First-principles data

[HSE06 + spin-orbit coupling] interface of indium antimonide with InSb0.5625As0.4375 grown on InSb0.5625As0.4375(001) (remark: a layer has next to no gap): conduction band offset Ec(InAs0.4375Sb0.5625) − Ec(InSb) = -0.418 eV, valence band offset Ev(InSb) − Ev(InAs0.4375Sb0.5625) = 0.316 eV, theoretical band gap of InSb = 0.116 eV, theoretical band gap of InSb0.5625As0.4375 = 0.0143 eV